InGaZnO4 with an amorphous structure, Zn atom (bonded to 4 O; 1.74 Å from the defect) at an O vacancy (charge 0; the missing O was bonded to 2 In and 1 Zn; nearest metals Zn at 1.7 Å, In at 1.8 Å, In at 2.2 Å, Zn at 2.7 Å and Zn at 3.1 Å) by HSE06 on r2SCAN geometries (remark: such values missed their lab check; a learned potential made the glass) => nuclear quadrupole coupling constant C_Q of ⁶⁷Zn -10.8 MHz
amorphous ternary oxide containing indium and zinc in a mole ratio of 1 to 3, Zn atom (neighbours O at 1.93, 1.95 and 1.97 Å; H at 1.61 Å; nearest metal Zn at 2.60 Å; 1.61 Å from the defect) at interstitial H (charge -1; as H on metal; nearest metals Zn at 1.6 Å, Zn at 1.9 Å, In at 2.7 Å, Zn at 2.9 Å and Zn at 2.9 Å) by LAK ΔSCF on r2SCAN geometries (remark: not checked against measurements; a learned potential made the glass; usually not the lowest form at this charge; includes a lasting rearrangement of the glass; without the cell's charged background, about 0.2 eV higher per unit of positive charge) => Zn 2p core-level shift (CLS) from the mean Zn binding energy in the pristine film 0.01 eV
a-SiO2 (4.1 OH/nm²), H2 adsorbed on a full inhibitor layer of bis(dimethylamino)dimethylsilane (bound by SiMe2(NMe2)2 + H* → SiC4H12N* + C2H7N; 2.1 per nm²), 1.45 nm² surface unit cell by ωB97M-V//r2SCAN+rVV10 (remark: r2SCAN+rVV10 missed its lab check on layers' densities and losses; one patch of a glass that a learned potential made; the slab has a lower form) => adsorption energy for molecular (undissociated) adsorption, negative if favorable -0.10 eV
gas-phase negative ion formation via e⁻ + SeOF4 → SeF4 + O⁻ by ωB97M-V//ωB97X-D3(BJ) (remark: not checked against measurements) => thermodynamic energy threshold E_thr at 0 K 0.27 eV
half-Heusler MgAuSn [F-43m], r2SCAN-relaxed structure by HSE06 => resistivity–mean free path product, constant-λ approximation 11.9 ×10⁻¹⁶ Ω m²
monoclinic HfO2, Ni_Hf defect, total spin moment of 2 μB in the 0 charge state and 1 μB in the -1 charge state by DD-r2SCAN (remark: the spin is unsure; a lower electronic state was found; the carrier changes its orbital on the way; the host also self-traps holes; from an extrapolated curve; such barriers missed their lab check, and real ones can be far lower) => hole capture barrier Eb (classical, CCD, initial charge state q = -1) 0.01 eV
dissociative electron capture by gaseous SnH2(CO) to form the SnH2⁻ anion and neutral CO by PBE0-D3(BJ)//ωB97X-D3(BJ) (remark: not checked against measurements) => thermodynamic energy threshold E_thr at 0 K -0.69 eV
Nb2GaC MAX phase, r2SCAN-relaxed structure by r2SCAN + Boltzmann transport with a constant mean free path (remark: this method missed its lab check; so anisotropic that a polycrystal's value can lie far from the mean) => Hall carrier concentration nH at 295 K (from the magnitude of the mean RH) 14.0 ×10²² cm⁻³, Hall mobility per nanometre of carrier mean free path (T = 295 K) 0.337 cm² V⁻¹ s⁻¹